Simulation summary

When CH3CC* → CH2CC* + H* on the Al-terminated Ni2Al3(10-11) surface is calculated with RPBE//rev-vdW-DF2 (remark: not checked against measurements), the reaction energy (each species adsorbed separately) is 0.10 eV. When the surface reaction CHCCHCCHO_ads → CHCCHCCO_ads + H_ads on single-crystal Rh(100) is calculated with r2SCAN+rVV10//rev-vdW-DF2 (remark: not checked against measurements), the reaction energy (each species adsorbed separately) is 0.04 eV. We ran r2SCAN+rVV10//rev-vdW-DF2 on the Ir(CHD)* + O* → Ir* + cyclo-CH(O)CHCH2CH2CHCH* step on Ir(100) (chd: 1,3-cyclohexadiene) (remark: this method puts whole depositions too far uphill) and found that its reaction energy (each species adsorbed separately) is 0.28 eV. We ran rev-vdW-DF2 on the reaction N2O* → NO* + N* on Mo(110) precovered with 1.7 PhEt per nm² (1.75 nm² cell, PhEt: ethylbenzene) (remark: not checked against measurements; it may split as it lands; the search may have missed a lower arrangement of the layer) and found that its reaction energy (each species adsorbed separately) is -2.14 eV.